Computed values

1. (110) IrNiO4 surface (space group I41md), 6.6 Å slab: r2SCAN mean density of states in a window of roughly ±0.2 eV centred on EF 0.419 states/eV per atom, spin polarisation near the Fermi level 5.01 %, largest local spin magnetic moment μ_spin 1.541 Bohr magnetons
2. Zr3Fe2Rh, (110)-oriented film, t_film ≈ 9 Å, surface ∥ parent {110}_cubic: r2SCAN mean density of states in a window of roughly ±0.2 eV centred on EF 0.755 states/eV per atom, spin polarisation near the Fermi level -29.83 %, largest local spin magnetic moment μ_spin 2.432 Bohr magnetons
3. (101) PrCo2B2 surface (space group I4/mmm), 6.6 Å slab: PBEsol mean density of states in a window of roughly ±0.2 eV centred on EF 1.938 states/eV per atom, spin polarisation near the Fermi level 68.36 %, largest local spin magnetic moment μ_spin 1.845 Bohr magnetons
4. (11-20) Ir3Co4 surface (space group R3m), 3.9 Å slab: r2SCAN mean density of states in a window of roughly ±0.2 eV centred on EF 1.014 states/eV per atom, spin polarisation near the Fermi level -41.29 %, largest local spin magnetic moment μ_spin 2.162 Bohr magnetons
5. TiZn3, (0001)-oriented film, thickness of about 8 Å, with substitution of the outermost Zn by Ag: PBEsol mean density of states in a window of roughly ±0.2 eV centred on EF 0.793 states/eV per atom
6. (100) TaMo10 surface (space group C2/m), 16.8 Å slab: r2SCAN mean density of states in a window of roughly ±0.2 eV centred on EF 0.655 states/eV per atom
7. (10-10) Ni2Cu3Al3 surface (space group P-62m), 11.2 Å slab: HSEsol mean density of states in a window of roughly ±0.2 eV centred on EF 0.320 states/eV per atom
8. MgPt2Zn2Ga2 (space group R-3m), (11-20) surface, 6.5 Å film: r2SCAN mean density of states in a window of roughly ±0.2 eV centred on EF 0.382 states/eV per atom
9. (0001) Ni6Ga8Al surface (space group R-3), 9.7 Å slab: HISS (remark: doubtful) mean density of states in a window of roughly ±0.2 eV centred on EF 0.273 states/eV per atom
10. (100) CaNiRuGe2 surface (space group I-4m2), 4.0 Å slab: r²SCAN+rVV10 mean density of states in a window of roughly ±0.2 eV centred on EF 0.647 states/eV per atom
11. (001) Hf2CoN2 surface (space group I4/mmm), 11.6 Å slab: PBEsol mean density of states in a window of roughly ±0.2 eV centred on EF 0.404 states/eV per atom
12. BaIrCu (space group C2/m): r²SCAN+SOC mean density of states in a window of roughly ±0.2 eV centred on EF 0.367 states/eV per atom
13. (100) NbPd2 surface (space group I4/mmm), 8.4 Å slab: PBEsol mean density of states in a window of roughly ±0.2 eV centred on EF 0.897 states/eV per atom
14. (11-20) NaZrS2 surface (space group R-3m), 3.6 Å slab: optB88-vdW mean density of states in a window of roughly ±0.2 eV centred on EF 0.958 states/eV per atom
15. Y5Ru4Ni (space group P4/mmm): r2SCAN mean density of states in a window of roughly ±0.2 eV centred on EF 0.490 states/eV per atom
16. VCr (space group Cmmm), (010) surface, 6.2 Å film: LDA (VWN) mean density of states in a window of roughly ±0.2 eV centred on EF 1.270 states/eV per atom
17. (110) BaYIn2 surface (space group P4/mmm), 13.8 Å slab: r²SCAN+SOC mean density of states in a window of roughly ±0.2 eV centred on EF 0.723 states/eV per atom
18. MgMo4Ir5 (space group P4/mmm): r²SCAN+rVV10 mean density of states in a window of roughly ±0.2 eV centred on EF 0.491 states/eV per atom
19. In4SnTe5 (space group I4/mmm): HSE06 mean density of states in a window of roughly ±0.2 eV centred on EF 0.452 states/eV per atom
20. (110) CrMnIrSi surface (space group F-43m), 8.2 Å slab: HSE06 (remark: doubtful) mean density of states in a window of roughly ±0.2 eV centred on EF 0.215 states/eV per atom, spin polarisation near the Fermi level 42.28 %, largest local spin magnetic moment μ_spin 4.128 Bohr magnetons
21. (110) Ti8C2N3 surface (space group C2/m), 5.1 Å slab: PBEsol mean density of states in a window of roughly ±0.2 eV centred on EF 1.188 states/eV per atom
22. (110) Ta2Nb2Ru surface (space group I4/mmm), 4.5 Å slab: r²SCAN+rVV10 mean density of states in a window of roughly ±0.2 eV centred on EF 1.212 states/eV per atom
23. In5Ge (space group Cmmm): PBEsol mean density of states in a window of roughly ±0.2 eV centred on EF 0.437 states/eV per atom
24. (010) La6CO5 surface (space group C2/m), 5.5 Å slab: r2SCAN mean density of states in a window of roughly ±0.2 eV centred on EF 0.841 states/eV per atom